compound  space group  functional  remark  result  lab value
NiAs-type NiS  -  HSE06  -  calculated min. direct gap 2.56 eV  -
BaMoF5  C2/c  HSE06  -  calculated min. direct gap 3.79 eV  -
triclinic BiReO6H2  P1  HSE06  -  calculated min. direct gap 3.48 eV; calculated E_g (with SOC) 3.12 eV; calculated lowest direct energy gap with spin–orbit effects 3.14 eV  -
CsLiCdO2  C2/m  HSE06  -  calculated min. direct gap 2.99 eV; calculated E_g (with SOC) 2.90 eV  -
rhombohedral BiNdCa2O6  R3  HSE06  4f levels left out  calculated min. direct gap 3.89 eV; calculated E_g (with SOC) 3.64 eV; calculated lowest direct energy gap with spin–orbit effects 3.91 eV  -
ordered inverse spinel TiZn2O4  -  HSE06  -  calculated min. direct gap 4.16 eV; calculated E_g (with SOC) 4.15 eV  TiZn2O4 (cubic inverse spinel, Fd-3m): optical gap 3.56 eV (direct Tauc plot, phase assigned within multiphase powder, diffuse reflectance Tauc plot)
rhombohedral PdNaF6  R-3  HSE06  -  calculated min. direct gap 1.46 eV  -
monoclinic CaBF5  C2/c  HSE06  -  calculated min. direct gap 9.01 eV; calculated E_g (with SOC) 9.00 eV  -
monoclinic CoC4O4·6H2O  P21/c  HSE06  -  calculated min. direct gap 3.89 eV  -
Rb3SbH2  P-1  HSE06  -  calculated min. direct gap 2.18 eV; calculated E_g (with SOC) 2.03 eV; calculated lowest direct energy gap with spin–orbit effects 2.17 eV  -
rhombohedral K2SiTe3O12  R-3m  HSE06  -  calculated min. direct gap 3.01 eV; calculated E_g (with SOC) 2.88 eV; calculated lowest direct energy gap with spin–orbit effects 3.02 eV  -
trigonal Bi2SrBa3O9  P-3m1  r2SCAN  -  calculated min. direct gap 0.82 eV; calculated E_g (with SOC) 0.66 eV  -